First-principles data

fluorinated (-111) facet of m-HfO2 carrying 18.3 F per square nanometre, ligand transfer F* + TiCl4 → Cl* + TiFCl3, which hands Cl to a top Hf atom (originally bonded to 5 F and 3 O; already with 2 Cl in place of as many F; already 2.8 Å from its original site), 1.31 nm² cell
functional: transition-state theory on HSE06-D3(BJ)//r2SCAN+rVV10
remark: r2SCAN+rVV10 missed its lab check on barriers; a higher saddle may lie on the way; a ligand has nearly transferred in the adsorbed state; a lower path may exist; the barrier may be largely the molecule's release from another site; the starting surface has a lower form; the surface is metastable, as it has a lower form
log10 of the unimolecular rate constant in s⁻¹ at 150 °C, adsorbed state to transition state: -6.1
log10 of the unimolecular rate constant in s⁻¹ at 250 °C, adsorbed state to transition state: -2.6
log10 of the unimolecular rate constant in s⁻¹ at 350 °C, adsorbed state to transition state: -0.2